We ran r2SCAN on cleavage through a sheet of Cr on Ir sites in the (111) plane of Ir (Fm-3m) (3.91 Cr per nm² or 1 per 4 primitive cells of the plane, neutral cell, cut between atomic planes 2.22 Å apart) (remark: r2SCAN probably overstates the clean faces' magnetism) and found that its unrelaxed cleavage energy at full separation is 5.327 J/m2. When cleavage on the (001) plane of silicon(IV) oxide (No. 92) (α-cristobalite structure, cut between atomic planes 0.79 Å apart, with O outermost on both sides) is calculated with r2SCAN, the unrelaxed separation energy at an opening displacement of 1.4 Å is 4.990 J/m2, the unrelaxed separation energy at an opening displacement of 1.9 Å is 5.636 J/m2, the unrelaxed separation energy at an opening displacement of 2.6 Å is 5.944 J/m2, the unrelaxed separation energy at an opening displacement of 3.6 Å is 6.051 J/m2 and the unrelaxed cleavage energy at full separation is 6.081 J/m2.